{"compound": "Zr2Ag3", "space_group": "I4/mmm", "system": "(110) facet, 7.1 Å slab", "method": "DFT-r2SCAN", "work function [eV]": 3.95}